| compound | space group | system | theory | remark | result |
|---|---|---|---|---|---|
| ordered SnSi1.5Ge1.5C | Cm | indium substituting for tin (3-fold site), 1-in-6 replacement | MACE-MPA-0 (machine-learned potential) | doubtful: it relaxed to a cell whose proportions differ from the given one's by over 8% | substitution energy E_sub -0.49 eV |
| ordered W0.5Mo0.5STe | Cm | 2D sheet, 3 monolayers | DFT (LDA) | doubtful | CBM depth below vacuum 4.19 eV |